Simulation summary

Cu2SnBi intermetallic (P-3m1, No. 164), (10-10) slab, film thickness 11.0 Å
functional: r²SCAN
work function: 4.30 eV

Y2ScGe2 (yttrium scandium germanide) (P4/mbm, No. 127), (100) slab, film thickness 14.5 Å
functional: r2SCAN+SOC
work function: 3.09 eV

Ba3CaMg (Cmcm), (001) surface, 12.5 Å film
functional: HSEsol
work function: 2.48 eV

half-Heusler BiNiSc, (110) slab, film thickness 6.5 Å
functional: LDA
remark: doubtful
work function: 4.13 eV

TaRu2In intermetallic (Fm-3m, No. 225), (110) slab, film thickness 6.7 Å
functional: BEEF-vdW
work function: 4.56 eV

SrAuCuSi2 (strontium gold copper silicide) (I-4m2, No. 119), (100) slab, film thickness 8.5 Å
functional: r2SCAN+SOC
work function: 3.89 eV

SrCo2Ga2 intermetallic (I4/mmm, No. 139), (100) slab, film thickness 6.2 Å
functional: LDA
work function: 3.79 eV

CaCo2Sn2 intermetallic (I4/mmm, No. 139), (100) slab, film thickness 8.3 Å
functional: PBEsol
work function: 4.10 eV

BaSr2Pd intermetallic (Cmcm, No. 63), (001) slab, film thickness 15.5 Å
functional: HSE06
work function: 2.43 eV

InTeS (Cmcm), (110) surface, 11.3 Å film
functional: HSE06
work function: 4.97 eV

AgCu5 (P4/mmm), (110) surface, 3.7 Å film
functional: BEEF-vdW
work function: 4.80 eV

SrPtGa3 (I4mm), (100) surface, 13.1 Å film
functional: HSE06
work function: 3.77 eV

ScZrRuGa intermetallic (P4mm, No. 99), (110) slab, film thickness 11.5 Å
functional: OFR2
work function: 4.11 eV

Sc4Pd2NiZn (R-3m), (11-20) surface, 11.5 Å film
functional: PBEsol
work function: 3.57 eV

TaMoAs2 (tantalum molybdenum arsenide) (P-3m1, No. 164), (10-10) slab, film thickness 11.5 Å
functional: r²SCAN
work function: 4.63 eV

Hf2ZnN (hafnium zinc nitride) (R-3m, No. 166), (11-20) slab, film thickness 6.4 Å
functional: PBEsol
work function: 3.30 eV